We ran r2SCAN+rVV10 with HSE06 band edges on Cd(0001) deposited on HfO2(101) (tetragonal zirconia structure) and found that its E_c − E_F at the interface is 1.93 eV. When PtSi on Si(110), with segregated Sc is calculated with r2SCAN with HSE06 band edges (remark: this method failed its lab check), the E_c − E_F at the interface is 0.39 eV and the E_F − E_v at the interface is 0.73 eV. We ran r2SCAN with HSE06 band edges on the Y/CdZnTe2(001) metal-semiconductor junction (remark: this method failed a lab check: a barrier's change between two contacts on one III–V crystal; this method failed a lab check: a barrier's change between two nitrides or other such compounds on Si or Ge) and found that its E_c − E_F at the interface is -0.01 eV and its E_F − E_v at the interface is 1.49 eV. We ran r2SCAN with HSE06 band edges on the Mo2B/InP(001) metal-semiconductor junction (remark: this method failed its lab check) and found that its E_c − E_F at the interface is 0.34 eV and its E_F − E_v at the interface is 0.99 eV.